Simulation summary

Compound & Symmetry & Functional & Formation enthalpy [eV per atom] \\
\hline
ScFeIrRh & F-43m & DFT (r2SCAN) & -0.61 \\